Simulation summary

When La4Pd3Sn in Pmm2 is calculated with r2SCAN meta-GGA, the volume-normalized absorption cross section of a small nanosphere in water (400–700 nm) is 19 μm²/μm³ and the volume-normalized absorption cross section of a small nanosphere in water (700–1350 nm) is 6.0 μm²/μm³. We ran r²SCAN+rVV10 on CsMg4SbP2 in P4/mmm and found that its atomic volume is 27 Å³/atom. When Rb2S in Pnma is calculated with r²SCAN+rVV10, the density of states effective mass for electrons is 0.32 mₑ, the effective density of states for electrons at room temperature is 4.5e+18 cm⁻³, the energy offset of the second conduction band from the first is 1.08 eV, the effective mass of a hole (m*_h) is 2.8 mₑ, the valence band DOS mass is 2.8 mₑ and the N_V (300 K) is 1.2e+20 cm⁻³. When Ce4B2N5 in C2/m is calculated with HSE06 hybrid DFT, the maximum magnitude of the atomic-sphere moment μ(Ce) is 0.90 Bohr magnetons.